Computed values

According to HSE06 hybrid DFT, a S vacancy (V(S)) in Bi2Sr2O2S3 (C2/m) (site 4i at 0.37 0 0.29) (remark: further charges may be stable) has a (0/+2) CTL above the VBM of 1.23 eV, a (0/+2) CTL below the CBM of 0.85 eV, a (-2/0) CTL above the VBM of 1.73 eV and a (-2/0) CTL below the CBM of 0.35 eV.

At the r2SCAN meta-GGA level, Ag on Cd's site next to As on Te's site in zinc-blende CdTe (F-43m) shows a (-2/-1) CTL above the VBM of 0.77 eV.

According to r2SCAN with HSE06 band edges, a F substitutional on S (F(S)) in InBi2AgS5 (Cmc21) (site 4a at 0 0.43 0.93) has a (0/+1) CTL above the VBM of 1.33 eV and a (0/+1) CTL below the CBM of 0.53 eV.

At the r2SCAN with HSE06 band edges level, an interstitial H atom (H(i)) in Al2SrO4 (P63) shows a (-1/+1) CTL above the VBM of 3.93 eV and a (-1/+1) CTL below the CBM of 1.90 eV.